PBEsol predicts that GaAl4N2P3 (space group I-4m2) (-1.2% biaxial strain in the (001) plane) has a calculated band gap of 0.0 eV.
OFR2 predicts that SnInSb (space group P3m1, no. 156) (ε = +1.5% along [0001], all other strain components zero) has a calculated band gap of 0.0 eV.
r2SCAN+rVV10+SOC gives Hg₃Cd₂ZnTe₆ (space group P3m1, no. 156) a calculated band gap of 0.0 eV.
HSE06 gives ZnSnMg₄O₆ (space group C2/m, no. 12) a calculated band gap of 1.6 eV.
Experiment gives Ti2Sr3O7 (I4/mmm) a band gap of 3.2 eV (layered perovskite). GW (G₀W₀@r2SCAN) gives Ruddlesden–Popper Ti₂Sr₃O₇ a calculated band gap of 3.8 eV.
r2SCAN+D3(BJ) predicts that NbMg₃SbO₈ (space group R3m, no. 160) has a calculated band gap of 2.8 eV.
TASK predicts that VW2N3 (space group Cm) has a calculated band gap of 0.0 eV.
DD-r2SCANH gives SrBaPBr (space group R3m, no. 160) a calculated band gap of 2.7 eV.
LDA predicts that Cd₂RbCsP₂ (space group P4mm, no. 99) has a calculated band gap of 0.4 eV.
Experimentally, FeB4 (phase not stated) has a band gap of 0 eV (a metal, no gap). HSE06 gives FeB4 (space group Immm) a calculated band gap of 0.0 eV.
r2SCAN+SOC predicts that MoNb₂CN₂ (space group Amm2, no. 38) has a calculated band gap of 0.0 eV.
MN12-SX predicts that AlCuNiW (space group F-43m, no. 216) has a calculated band gap of 0.0 eV.
HISS predicts that Mo₃Co (space group Immm, no. 71) (uniaxial strain ∥ [001]: +1%) has a calculated band gap of 0.0 eV.
r2SCANh predicts that In₂YKI₆ (space group R3, no. 146) has a calculated band gap of 3.4 eV.
r2SCAN gives RbCs₂SbF₆ (space group Fm-3m, no. 225) a calculated band gap of 4.3 eV.
HSE06 gives Fe₃YLa₂Si₆ (space group C2/m, no. 12) (under +3.38% shear between [100] and [010]) a calculated band gap of 0.0 eV.
PBEsol predicts that NiPdAg2O4 (space group P2/m) (-1% biaxial strain in the (001) plane) has a calculated band gap of 0.0 eV.
r2SCAN predicts that Sc2AuIn (space group P4/mmm) (at 2 GPa) has a calculated band gap of 0.0 eV.
M05 gives Hg5SSe2Te2 (space group R3m) a calculated band gap of 0.8 eV.
PBEsol predicts that ScNbV4 (space group F-43m) has a calculated band gap of 0.0 eV.
GW (G₀W₀@r2SCAN) predicts that CdMgO₂ (space group I-42d, no. 122) (under an applied pressure of 12 GPa) has a calculated band gap of 3.2 eV.
LDA gives RhLuH₆ (space group R-3m, no. 166) a calculated band gap of 0.5 eV.
In experiments on unstrained Sb2Te3 (R-3m), the band gap is 0.3 eV (300 K). r2SCAN0+SOC gives alpha-Sb₂Te₃ (uniaxial strain ∥ [1-100]: +1.6%) a calculated band gap of 0.5 eV.
HSE06 predicts that B₅N₂PAs₂ (space group R3m, no. 160) (remark: doubtful) has a calculated band gap of 0.5 eV.